At the r2SCAN + spin-orbit coupling level, holes in SrCa3Ge2 [Pmc21] (remark: The undoped crystal's own electrons and holes change the coefficient by 10 μV/K or more up to 10¹⁸ per cm³ at 600 K and up to 10¹⁹ at 900 K, and the second set's often at heavier doping and lower temperature too. Those values, of which some even have their sign reversed, hang on the gap, and on giving electrons and holes the same relaxation time. r2SCAN usually makes a gap too narrow. HSE06 gives these bands a gap of 0.81 eV) shows a maximum S²σ/τ at 300 K of 6.6 ×10¹⁰ W/(m K² s), a maximum S²σ/τ at 600 K of 16 ×10¹⁰ W/(m K² s) and a maximum S²σ/τ at 900 K of 23 ×10¹⁰ W/(m K² s).
According to r2SCAN + spin-orbit coupling, hole-type charge carriers in BeZnSi₂P₄ [I4̄, No. 82] has a maximum S²σ/τ at 300 K of 20 ×10¹⁰ W/(m K² s), a maximum S²σ/τ at 600 K of 55 ×10¹⁰ W/(m K² s) and a maximum S²σ/τ at 900 K of 96 ×10¹⁰ W/(m K² s).
According to HSE06 + spin-orbit coupling, electrons in the conduction band of Mg₃Zr₂TiN₆ [C2/m, No. 12] has a maximum S²σ/τ at 300 K of 11 ×10¹⁰ W/(m K² s), a maximum S²σ/τ at 600 K of 31 ×10¹⁰ W/(m K² s) and a maximum S²σ/τ at 900 K of 53 ×10¹⁰ W/(m K² s).
According to hybrid DFT (HSE06), electrons in the conduction band of PrBr₃ [P6₃/m, No. 176] has a maximum S²σ/τ at 300 K of 6.0 ×10¹⁰ W/(m K² s), a maximum S²σ/τ at 600 K of 20 ×10¹⁰ W/(m K² s) and a maximum S²σ/τ at 900 K of 33 ×10¹⁰ W/(m K² s).
At the r2SCAN + spin-orbit coupling level, electrons in the conduction band of In₂TiO₅ [Pnma, No. 62] shows a maximum S²σ/τ at 300 K of 2.3 ×10¹⁰ W/(m K² s), a maximum S²σ/τ at 600 K of 6.5 ×10¹⁰ W/(m K² s) and a maximum S²σ/τ at 900 K of 12 ×10¹⁰ W/(m K² s).
At the HSE06 + spin-orbit coupling level, electrons in AgSb(PO4)2 [P-3] shows a maximum S²σ/τ at 300 K of 3.0 ×10¹⁰ W/(m K² s), a maximum S²σ/τ at 600 K of 8.1 ×10¹⁰ W/(m K² s) and a maximum S²σ/τ at 900 K of 14 ×10¹⁰ W/(m K² s).
According to r2SCAN + spin-orbit coupling, hole-type charge carriers in Ca₃ZnON₂ [P4/mmm, No. 123] (remark: The undoped crystal's own electrons and holes change the coefficient by 10 μV/K or more up to 10¹⁹ per cm³ at 900 K, and the second set's often at heavier doping and lower temperature too. Those values hang on the gap, and on giving electrons and holes the same relaxation time. r2SCAN usually makes a gap too narrow. HSE06 gives these bands a gap of 1.47 eV) has a maximum S²σ/τ at 300 K of 10 ×10¹⁰ W/(m K² s), a maximum S²σ/τ at 600 K of 23 ×10¹⁰ W/(m K² s) and a maximum S²σ/τ at 900 K of 34 ×10¹⁰ W/(m K² s).
According to HSE06 + spin-orbit coupling, hole-type charge carriers in 1T-TiSe₂ has a maximum S²σ/τ at 300 K of 2.4 ×10¹⁰ W/(m K² s), a maximum S²σ/τ at 600 K of 8.3 ×10¹⁰ W/(m K² s) and a maximum S²σ/τ at 900 K of 17 ×10¹⁰ W/(m K² s).